Ba3WO6 (P21/c, no. 14); r2SCAN; mean atomic volume 17.0 Å³/atom
GaHf3N2(10-12) slab (P63/mmc, no. 194); r2SCAN; work function φ 3.49 eV